First-principles data

* reaction Ni(CH2CHCH2)(Cp)* → Ni(CH2CHCH)(Cp)* + H* on Al/Ni-terminated NiAl(110) precovered with 5.3 CH3 per nm², periodic surface cell of 0.94 square nanometres: RPBE//rev-vdW-DF2 (remark: the reactant is unbound in this method, so this means little) intrinsic activation energy of the surface step, from the adsorbed reactant 1.68 eV
* reaction Co(Me-amd)2* → Co(CH3NC(CH3)NCH2)(Me-amd)* + H* on Co/Si-terminated CoSi(100) precovered with 10.2 H per nm², 1.56 nm² cell, Me-amd: N,N'-dimethylacetamidinate: r2SCAN+rVV10//rev-vdW-DF2 (remark: the same calculation in rev-vdW-DF2 missed its lab check on clean surfaces' barriers; the energy of spin polarization is rev-vdW-DF2's; the barrier may be far too high, as the path may not begin at the reactant's lowest pose; the slab's lower magnetic state isn't used; may be bound too weakly, as this method favours another spin) intrinsic activation energy of the surface step, from the adsorbed reactant 1.87 eV
* decomposition of Al(CH3)2Cl* to Al(CH3)2* + Cl* on the Al/Ir termination of IrAl(110) in the presence of preadsorbed aluminum (3.9 atoms/nm²), periodic surface cell of 1.02 square nanometres: optB88-vdW//rev-vdW-DF2 (remark: the same calculation in rev-vdW-DF2 missed its lab check on clean surfaces' barriers; it may split as it lands) intrinsic activation energy of the surface step, from the adsorbed reactant 0.38 eV
* Pt(111) surface reaction cyclo[CH(O)CH2CH2CHCHCH2CH2CH]* → 1,5-cyclooctadiene* + O*, cod: 1,5-cyclooctadiene: RPBE//rev-vdW-DF2 intrinsic activation energy of the surface step, from the adsorbed reactant 1.05 eV
* the reaction Rh(Me-amd)(CO)2* → Rh(Me-amd)(CO)* + CO* on Rh(111) precovered with 5.7 NH per nm², 1.57 nm² cell, Me-amd: N,N'-dimethylacetamidinate: rev-vdW-DF2 (remark: this method missed its lab check on clean surfaces' barriers) intrinsic activation energy of the surface step, from the adsorbed reactant 0.26 eV, transition-state energy relative to the gas-phase reactant -2.10 eV, transition-state destabilization relative to the clean surface, both energies referenced to the gas (positive = less stable) 1.27 eV
* elementary step cyclo[CH(SiCl)CHCHCHCH]* → cyclo[CH(Si)CHCHCHCH]* + Cl* on ScSi(010) (Sc/Si termination, lattice parameters c < a < b): rev-vdW-DF2 (remark: this method missed its lab check) intrinsic activation energy of the surface step, from the adsorbed reactant 0.02 eV
* elementary step Al(CH3)2Cl* → Al(CH3)2* + Cl* on RuAl(100) (Al termination) with acac pre-adsorbed at 2.5 per nm², 1.61 nm² cell, acac: acetylacetonate: optB88-vdW//rev-vdW-DF2 (remark: the same calculation in rev-vdW-DF2 missed its lab check on clean surfaces' barriers; the saddle has no imaginary mode on a rigid slab) intrinsic activation energy of the surface step, from the adsorbed reactant 1.15 eV
* dissociation of adsorbed RuOF4 into adsorbed RuOF3 and F on Al-precovered Ru(0001) (13.8 Al atoms per nm²), periodic surface cell of 1.02 square nanometres: RPBE//rev-vdW-DF2 (remark: an adsorbed state may be short-lived; it may split as it lands; further bonds break past the saddle) intrinsic activation energy of the surface step, from the adsorbed reactant 0.25 eV
* elementary step SiH2Br* + * → SiHBr* + H* on Mo5Si3(110) with Si termination: r2SCAN+rVV10//rev-vdW-DF2 (remark: the same calculation in rev-vdW-DF2 missed its lab check) intrinsic activation energy of the surface step, from the adsorbed reactant 0.80 eV
* CH3CH2I(ads) → CH3CHI(ads) + H(ads) on Mo(110) at a CH2CHCHCH2 precoverage of 1.8 nm⁻², periodic surface cell of 1.12 square nanometres: RPBE//rev-vdW-DF2 (remark: the layer has a lower arrangement that the search missed; only an estimate, as no saddle converged; a reactant or product has no intact minimum; further bonds break past the saddle) intrinsic activation energy of the surface step, from the adsorbed reactant 0.55 eV
* elementary step *SiI3CH3 → *SiI2CH3 + *I on the Si/Ti-terminated (131) facet of TiSi2 (C54 structure, a < b < c): r2SCAN+rVV10//rev-vdW-DF2 (remark: the same calculation in rev-vdW-DF2 missed its lab check; an adsorbate has partly split; it probably has a faster way to split; further bonds break past the saddle) intrinsic activation energy of the surface step, from the adsorbed reactant 0.01 eV
* elementary step MoCl* → Mo* + Cl* on the Si-terminated Mo3Si(110) surface bearing 5.9 pre-adsorbed Si per nm², periodic surface cell of 1.35 square nanometres: r2SCAN+rVV10//rev-vdW-DF2 (remark: the same calculation in rev-vdW-DF2 missed its lab check on clean surfaces' barriers; the surface itself rearranges; the top lies below the separated reactants or products) intrinsic activation energy of the surface step, from the adsorbed reactant 0.31 eV, transition-state destabilization relative to the clean surface, both energies referenced to the gas (positive = less stable) -0.56 eV